First-principles data

formula  symmetry  theory  formation energy per atom [eV per atom]
Sr$_{2}$CuAu$_{3}$As$_{4}$  P$\bar{4}$m2, no. 115  r2SCAN  -0.56
PaPS  I4/mmm, no. 139  r2SCAN  -1.53